crystal; space group; case; functional; remark; highest optical phonon frequency at Γ [1/cm]
InHfF₅; #44; constrained to the InTiF₅ lattice; DFT (r2SCAN); without LO-TO splitting; 699
RuNi₇; #225; -; hybrid DFT (HSE06); without LO-TO splitting; 284